DFT results

compound; space group; theory; result; experiment
HgF; I4/mmm, No. 139; r²SCAN; "mass per unit volume 9.87 g/cm3; cohesion energy 2.03 eV/atom"; density = 8.73 g/cm³
shandite-type Ni₃Tl₂S₂; -; r2SCAN+rVV10; "mass per unit volume 9.14 g/cm3; decomposition energy (negative if stable) -17 meV atom⁻¹; cohesion energy 4.01 eV/atom; N(E_F) 0.52 per eV per atom"; -
MgCdSiS₄; I-4, No. 82; r2SCAN+rVV10; "mass per unit volume 3.13 g/cm3; decomposition energy (negative if stable) 58 meV atom⁻¹; cohesion energy 3.90 eV/atom"; -
ThPb; P6₃/mmc, No. 194; r²SCAN; "mass per unit volume 10.72 g/cm3; cohesion energy 4.78 eV/atom; N(E_F) 0.337 per eV per atom"; ThPb (tetragonal, related to α-ThSi2, I41/amd): density = 12.51 g/cm³ (X-ray density, X-ray powder diffraction)
GdZnAl; P6₃/mmc, No. 194; r²SCAN; "mass per unit volume 6.59 g/cm3; decomposition energy (negative if stable) 16 meV atom⁻¹; cohesion energy 3.50 eV/atom; N(E_F) 0.43 per eV per atom"; -
Sr₂ScTaO₆; I4/m, No. 87; r²SCAN; "mass per unit volume 6.31 g/cm3; decomposition energy (negative if stable) -75 meV atom⁻¹; cohesion energy 6.76 eV/atom"; -
α-HgS; -; r2SCAN+D4; "mass per unit volume 7.92 g/cm3; decomposition energy (negative if stable) -152 meV atom⁻¹"; density = 8.1 g/cm³ (cinnabar)
FePS₃; C2/m, No. 12; r2SCAN+rVV10; mass per unit volume 3.14 g/cm3; density = 3.1 g/cm³ (X-ray density, X-ray diffraction)